formula; system; theory; remark; result
(111)-oriented BaF2 surface; reaction Ba* + 2 F* + TMEDA(g) → Ba vacancy + BaF2(TMEDA)(g) (TMEDA = tetramethylethylenediamine) at a top Ba atom (originally bonded to 7 F), 1.48 nm² supercell; RPBE//r2SCAN+rVV10; not checked against measurements; total reaction energy per atom removed 3.65 eV
(001)-oriented polar orthorhombic HfO2 (space group Pca2_1) between short-circuited (110)-oriented molybdenum electrodes; 8 cation planes thick, bcc Mo strained to fit the film, abrupt single-domain model, polarization counted from cubic fluorite, with 1 O removed for each outermost cation at its top interface, at the top electrode; TASK on r2SCAN+rVV10 geometries; "the same calculation in r2SCAN+rVV10 missed its lab check; includes any change in the interface's bonding"; n-type Schottky barrier for P away from the electrode relative to P toward it 1.23 eV
Si2N2O in non-crystalline form; reaction Si-O + CH3OH → Si-OCH3 + H-O of one molecule with one Si-O bond, representative scissile bond of 1.64 Å, attacked Si center bearing 1 O and 3 N, departing O 2-fold coordinated by Si with a bond angle of 114°; PBE0-D3(BJ) on r2SCAN+rVV10 geometries; a learned potential made the glass; "calculated zone-centre energy gap of the cell prior to the molecule's arrival 4.96 eV; calculated Γ-point band gap of the supercell in the pre-reaction complex 5.05 eV"
Zn substituting for Si at the coincidence interface of Si-terminated CoSi2(111) with β-Si3N4(0001); substituting on the most compressed Si site, one solute atom per 0.49 nm², matched at 4:1 surface cells, rotated by 0°, Si3N4 strained by -1.2% and -1.2%; DFT-r2SCAN; "not checked against measurements; an idealized interface, with no sites tried inside the Si3N4; depends on the coverage, as the cell is narrow"; segregation energy from substitutional solution in the CoSi2 bulk (negative when the solute is bound) 0.07 eV
the reaction RhCl(PF3)2* → RhCl(PF3)* + PF3* on Rh(211) precovered with 4.5 Si per nm²; 1.78 nm² cell; harmonic transition-state theory on RPBE//rev-vdW-DF2; "a bond is so stretched that an adsorbate may be little more than its pieces; it may split as it lands; no saddle, as the path falls straight to the products; may be too fast, as any rise to the separated fragments isn't counted; further bonds break past the saddle"; "log10 of the forward rate constant in s⁻¹ at 200 °C 9.9; log10 of the forward rate constant in s⁻¹ at 300 °C 10.3; log10 of the forward rate constant in s⁻¹ at 400 °C 10.6"
bare W(110); "surface W atom (bonded to 10 W, and to C of the adsorbate; level with the adsorbate-free surface's top heavy atom) beside the adsorbed product of the step GaMe3 → GaMe2* + Me*, coverage 0.88 per nm²"; r2SCAN on r2SCAN+rVV10 geometries; the product may have lower forms; "ground-state Bader charge of W 0.21 e; Q_Bader of W (final state, incl. core-hole charge) -0.38 e"
zircon-type ZrSiO4; copper incorporated on the silicon sublattice; DFT-HSE06; -; "nearest-neighbour Cu–O distance, charge state +1 1.73 Å; displacement of Cu from the lattice site in charge state +1 0.22 Å; nearest-neighbour Cu–O distance, charge state 0 1.77 Å; displacement of Cu from the lattice site in charge state 0 0.00 Å; nearest-neighbour Cu–O distance, charge state -1 1.80 Å; displacement of Cu from the lattice site in charge state -1 0.01 Å"
zinc-blende GeSi; rhodium incorporated on the germanium sublattice; r2SCAN with HSE06 band edges; unreliable, as a larger cell changes the relaxation energy greatly; "reorganization energy for electron capture by the q = +1 defect 0.20 eV; average phonon energy for electron capture in charge state +1 30 meV"
hafnium oxide (HfO2); PKA on the Hf sublattice, monoclinic baddeleyite, a < b < c, β = 99°, 7-fold coordinated by O, 192-atom cell at 0 K, recoil about 3° off [010] and 38° from the nearest bond direction, path passing 1.3 Å from the O atom 1.6 Å ahead, single trajectory at 42.8 eV recoil energy; r2SCAN molecular dynamics; -; "potential energy relative to the perfect crystal at 92.12 fs 26.51 eV; potential energy relative to the perfect crystal at 137.05 fs 28.52 eV; potential energy relative to the perfect crystal at 207.14 fs 26.75 eV; potential energy relative to the perfect crystal at 311.03 fs 23.86 eV; potential energy relative to the perfect crystal at 465.94 fs 21.41 eV"
substitutional Sb on the Nb site in amorphous Ni60Nb40; averaged over the different sites; DFT-r2SCAN; "not checked against measurements; a learned potential made the glass; only 2 sites gave a value"; substitution energy with bulk Sb and bulk Nb as reference states -0.02 eV
V_O near the interface of amorphous SiO2 deposited on monolayer MoS2; 4.5 Å into the amorphous SiO2 from interface 1, total charge 0, reaction: Si-Si + H2 → Si-H + H-Si; RPBE; "one path at one site in one model; may include a change elsewhere in the stack; not checked against measurements"; "IS energy referenced to the separated reactants, neutral site and gas-phase H2 0.09 eV; ETS − E(site⁰) − E(H2, gas) 2.89 eV; formation energy of the final state from the neutral site and gas-phase H2 0.08 eV"
amorphous InGaZnO4 (cooled at 3 K/ps); "In atom (bonded to 6 O; 3.71 Å from the defect) at an O vacancy holding one H (charge -1; as H on metal; the missing O was bonded to 2 Ga and 2 Zn; nearest metals Ga at 1.6 Å, Zn at 1.7 Å, Zn at 2.0 Å, Ga at 2.5 Å and Zn at 3.4 Å)"; LAK on r2SCAN geometries; "such values missed their lab check, which had only other elements; a learned potential made the glass; it may ionize in a larger cell; metals trap two of the electrons, and in HSE06 such forms are almost never as stable as charge +1"; ¹¹⁵In NMR quadrupolar coupling parameter C_Q 243 MHz
amorphous indium-gallium oxide (1:1 In:Ga); "O atom (bonded to 4 In; 3.91 Å from the defect) at interstitial H (charge -1; as H on metal; nearest metals In at 1.7 Å, Ga at 2.7 Å, In at 2.8 Å, Ga at 2.8 Å and Ga at 3.4 Å)"; DFT-r2SCAN; "such values missed their lab check; a learned potential made the glass; usually not the lowest form at this charge"; "electric quadrupole coupling constant C_Q of the O-17 nucleus -2.64 MHz; ηQ 0.18"
polar orthorhombic (Pca21) ZrO2 with Ba on 6.25% of the cation sites and W on 6.25% of the cation sites; stress-free, one quasi-random Zr28Ba2W2O64 cell, uniform polarization reversal with oxygen crossing the cation planes, through Pbcm; HSE06 on r2SCAN+rVV10 geometries; not checked against measurements; energy barrier to polarisation reversal, ΔEb 134.1 meV per formula unit
decomposition of Al(CH3)2Cl* to Al(CH3)2* + Cl* over Al/Sc-terminated Al3Sc(111) in the presence of coadsorbed N(CH3)2 (4.3 nm⁻²); supercell area of 1.16 nm²; harmonic transition-state theory on r2SCAN+rVV10//rev-vdW-DF2; "the same calculation in rev-vdW-DF2 missed its lab check on clean surfaces' barriers; the barrier may be far too high, as the path may not begin at the reactant's lowest pose; the surface itself rearranges; the layer rearranges into a higher form than its reference, and a lower one may exist; a lower path, on which other bonds change too, may exist; any barrier to entering the layer is left out; may be too fast, as any rise to the separated fragments isn't counted"; common logarithm of the reaction probability per surface collision from the gas phase at 300 °C, layer blocking not included -7.5
MoCl5 adsorbed on Mo(110) precovered with 14.3 Al per nm²; 1.12 nm² cell; rev-vdW-DF2; "this method missed its lab check on clean surfaces; it may split as it lands"; adsorption energy E_ads (negative = bound) -4.27 eV